formula  space group  system  method  result
Lu2ZnPtO6  C2/m  on the lattice of La2ZnPtO6  DFT-HSE06  calculated Eg (direct) 3.211 eV; hole conductivity effective mass (directional harmonic mean) 1.640 mₑ
monoclinic ordered Li3Pb2Ta0.5Nb0.5N4  No. 5  in the Li6Ba4TaNbN8 lattice  LC-ωPBE  calculated Eg (direct) 6.709 eV; median energy of optical excitations 10.38 eV
GeC  P3m1  at 6 GPa  LMBJ  calculated Eg (direct) 4.132 eV
triclinic C6H16O14  No. 2  under an applied pressure of 2 GPa  GW (G₀W₀@HSE06)  calculated Eg (direct) 8.983 eV
MgCd7Te8  I-42m  -  DFT-r2SCAN  calculated Eg (direct) 1.378 eV
triclinic C10H6Cl2N2S2  No. 2  under an applied pressure of 3 GPa  HSE06+D3(BJ)  calculated Eg (direct) 3.064 eV; hole conductivity effective mass (directional harmonic mean) 3.242 mₑ
tetragonal ordered GeS0.4Se0.2Te0.4  No. 107  -  mTASK  calculated Eg (direct) 0.684 eV
tetragonal Al2GeSe  No. 122  ε_biax = -2.4% in the (001) plane  optB88-vdW  calculated Eg (direct) 1.413 eV